First-principles data

Formula	Symmetry	Method	Result	experiment
AgCrF6	P-1	r²SCAN+U shifted to the HSE06 gap	n(0) 1.92; high-frequency dielectric constant 3.68; optical constant n at 589 nm 2.12; long-wavelength birefringence 0.201; birefringence Δn at 589 nm 0.283; direct-transition absorption onset at α = 1 × 10⁴ cm⁻¹ 2.57 eV	-
Ba8Sb4H2O	I4/mmm	r²SCAN+rVV10 shifted to the HSE06 gap	n(0) 2.85; high-frequency dielectric constant 8.10; optical constant n at 589 nm 3.51; long-wavelength birefringence 0.041; birefringence Δn at 589 nm 0.429; direct-transition absorption onset at α = 1 × 10⁴ cm⁻¹ 1.17 eV	-
CuP3O9	Cc	r²SCAN shifted to the HSE06 gap	n(0) 1.93; high-frequency dielectric constant 3.71; optical constant n at 589 nm 2.21; long-wavelength birefringence 0.168; birefringence Δn at 589 nm 0.355; direct-transition absorption onset at α = 1 × 10⁴ cm⁻¹ 2.43 eV	-
LiCuI2	I-42d	r²SCAN+rVV10 shifted to the HSE06 gap	n(0) 2.02; high-frequency dielectric constant 4.07; optical constant n at 589 nm 2.08; long-wavelength birefringence 0.010; birefringence Δn at 589 nm 0.012; Abbe no. 22	-
Li2PbThCl8	P-1	r²SCAN shifted to the HSE06 gap+SOC	n(0) 1.80; high-frequency dielectric constant 3.26; optical constant n at 589 nm 1.85; long-wavelength birefringence 0.084; birefringence Δn at 589 nm 0.096; Abbe no. 27	-
NiThF6	Fm-3m	r²SCAN+U shifted to the HSE06 gap	n(0) 1.43; high-frequency dielectric constant 2.05; optical constant n at 589 nm 1.44; Abbe no. 72; direct-transition absorption onset at α = 1 × 10⁴ cm⁻¹ 6.99 eV; computed blueshift of the absorption onset from the bandgap 0.33 eV	-
BaCa2SbAs	P4mm	r²SCAN+rVV10 shifted to the HSE06 gap	n(0) 2.54; high-frequency dielectric constant 6.46; optical constant n at 589 nm 2.99; long-wavelength birefringence 0.014; birefringence Δn at 589 nm 0.015; direct-transition absorption onset at α = 1 × 10⁴ cm⁻¹ 2.40 eV	-
BaVO3	Cm	r²SCAN+U shifted to the HSE06 gap	n(0) 2.75; high-frequency dielectric constant 7.59; optical constant n at 589 nm 1.82; long-wavelength birefringence 0.444; birefringence Δn at 589 nm 0.584; direct-transition absorption onset at α = 1 × 10⁴ cm⁻¹ 1.34 eV	-
CrSeBr	P3m1	r²SCAN+rVV10 shifted to the HSE06 gap	n(0) 2.59; high-frequency dielectric constant 6.69; optical constant n at 589 nm 2.87; long-wavelength birefringence 0.271; birefringence Δn at 589 nm 0.340; direct-transition absorption onset at α = 1 × 10⁴ cm⁻¹ 2.54 eV	-
TeSe	P1	r²SCAN+rVV10 shifted to the HSE06 gap	n(0) 4.14; high-frequency dielectric constant 17.1; optical constant n at 589 nm 5.21; long-wavelength birefringence 0.852; birefringence Δn at 589 nm 1.625; direct-transition absorption onset at α = 1 × 10⁴ cm⁻¹ 1.12 eV	TeSe (phase not stated): refractive index 2.8 (film, at 550 nm)
cubic perovskite CsCaBr3	-	r²SCAN+rVV10 shifted to the HSE06 gap	n(0) 1.74; high-frequency dielectric constant 3.02; optical constant n at 589 nm 1.77; Abbe no. 35; direct-transition absorption onset at α = 1 × 10⁴ cm⁻¹ 5.99 eV; computed blueshift of the absorption onset from the bandgap 0.27 eV	-
Li5YS4	Immm	r²SCAN shifted to the HSE06 gap	n(0) 2.07; high-frequency dielectric constant 4.29; optical constant n at 589 nm 2.15; long-wavelength birefringence 0.057; birefringence Δn at 589 nm 0.068; Abbe no. 18	-